DFT results

- a free-standing (010) film of 6 cation layers cut from antipolar orthorhombic (Pbca) ZrO2, indexed on a 10.1 × 5.3 × 5.1 Å cell, with 2 H2O taken up on each face per 51 Å² cell: one-shot HSE06 on r2SCAN+rVV10 orbitals and geometries (remark: the same calculation in r2SCAN+rVV10 missed its lab check) surface energy (mean of both faces, relative to the crystal and free H2O at 0 K) 0.38 J m-2, average adsorption energy E_ads per H2O molecule, referenced to the clean slab (negative if favourable) -1.862 eV
- freestanding (100)-oriented Hf0.5Zr0.5O2 thin film 2 cation layers thick, cut from the ferroelectric orthorhombic Pca2_1 phase, polar axis c, Hf and Zr in alternate planes, with 2 × (O replaced by 2 F) on each face per 26 Å² cell: r2SCAN on r2SCAN+rVV10 geometries (remark: not checked against measurements) surface energy (mean of both faces, relative to the crystal and free HF and H2O at 0 K) -1.24 J m-2, relative energy (references: monoclinic P21/c bulk, free HF and free H2O, 0 K) -930.4 meV per cation, parent-crystal ΔE vs. bulk monoclinic (P21/c) 54.6 meV per cation, vacuum level (VL) offset of the +P face with respect to the −P face 0.07 eV
- polar o-HfO2 (110) (bulk Pmn2_1, free-standing slab, 5 cation layers), indexed on a 3.4 × 5.1 × 3.8 Å cell, at +1.5% biaxial strain, bare: r2SCAN on r2SCAN+rVV10 geometries (remark: not checked against measurements) surface energy (mean of both faces, relative to the equally strained crystal) 1.49 J m-2, E_rel (ref. bulk m-phase, P21/c, at zero strain) 585.4 meV per cation, energy of the corresponding bulk at the same strain with respect to unstrained monoclinic (P21/c) bulk 137.5 meV per cation, absolute vacuum-level difference between the two surfaces 0.01 eV
- unsupported (101) slab of rutile TiO2 (space group P42/mnm) containing 6 cation layers, 2×1 cell, with 2 × (O added as a peroxide) on each face per 50 Å² cell: r2SCAN on r2SCAN+rVV10 geometries (remark: not checked against measurements) surface energy (mean of both faces, relative to the crystal and free O2 at 0 K) 1.44 J m-2, energy of the peroxide-bearing film minus that of the bare film and the O2 consumed, per added O 0.311 eV, absolute vacuum-level difference between the two surfaces 0.00 eV